crystal  symmetry  system  theory  remark  result  experimental value
W3Nb  Cmcm  -  DFT (PBEsol)  -  frequency of the lowest Γ-point optical mode (negative values denote imaginary frequencies) 145.1 cm-1; e-ph coupling constant 0.194; 300 K electron mean free path 23.63 nm  -
K1 S2 Y1  P-3m1, No. 164  -  r2SCAN meta-GGA  without LO-TO splitting  highest phonon wavenumber at q = 0 (without LO–TO splitting) 275 cm-1  -
ordered Ga0.8Al0.2Sb  I-4, No. 82  -  HISS  -  calculated energy gap 1.45 eV  Ga0.8Al0.2Sb (alloy, F-43m): band gap 0.94 eV (300 K, cast ingot, p-type 8.6e17 to 2.8e18 cm-3, optical)
MgAl  Cmmm  on the lattice of MgZn  r2SCAN-L  -  density of states N(E) averaged over approximately EF ± 0.4 eV 0.359 states/eV per atom  -
Cs4 Na4 Po1 Te3  I4mm, No. 107  -  DFT (PBEsol)  -  calculated energy gap 1.84 eV  -
Mg1 Sr1 Zn2  R3m, No. 160  -  DFT (PBEsol)  -  single-crystal elastic constant C13 19.99 GPa; single-crystal elastic constant C33 40.39 GPa; single-crystal elastic constant C44 15.24 GPa; Drude plasma energy ħω_p averaged over directions 5.132 eV; intraband plasma frequency ωp (E ∥ ab) 5.706 eV; (ρλ)_avg over directions 13.98 10⁻¹⁶ Ω m²  -
ZrTiPd  I4mm  -  PET-OMat-S (machine-learned potential)  -  bulk modulus B0 123 GPa  -
Co1 Mo3  Immm, No. 71  -  HISS  -  frequency of the lowest Γ-point optical mode (negative values denote imaginary frequencies) 168.3 cm-1  -
F3 N1 Zn3  Pm-3m, No. 221  -  DFT (PBEsol)  -  calculated energy gap 1.20 eV  -
Ag1 Cu1 Ge1 S4 Zn1  I-4, No. 82  -  r2SCAN meta-GGA  -  hole conductivity effective mass (directional harmonic mean) 0.380 m_0  -
ordered Ba0.5Sr0.5Ag2S2  C2/m, No. 12  -  DFT (PBEsol)  -  average volume per atom 22.1 Å³/atom  -
NaMgAsO4  I-4  at 20 GPa  DFT (PBEsol)  -  frequency of the lowest Γ-point optical mode (negative values denote imaginary frequencies) 204.5 cm-1; average high-frequency dielectric constant 2.926; static refractive index n(0) averaged over directions 1.711; extraordinary minus ordinary refractive index -0.070  -